Calculated properties

AlRu (space group Pm-3m, #221), pair of O atoms occupying interstitial sites, CsCl-type structure, 108-site supercell; RPBE on rescaled r²SCAN geometries (remark: not checked against measurements; the interaction reaches far, so further shells and periodic images may matter); binding energy (of the most stable configuration found, positive if they attract) -0.152 eV
isolated W atom on suspended defect-free single-layer 2H-MoS2, strained 4% biaxially in tension; HSE06+rVV10 on r²SCAN+rVV10 geometries (remark: the same calculation in r2SCAN+rVV10 missed its lab check); binding energy (at its deepest site, against the free atom, positive if bound) 5.12 eV; energy relative to the free atom (at the transition state for passing through) -3.08 eV